| Compound | Symmetry | Method | Cell volume per atom [Å3/atom] |
|---|---|---|---|
| Y2NiSi | Amm2 | r²SCAN | 21.4 |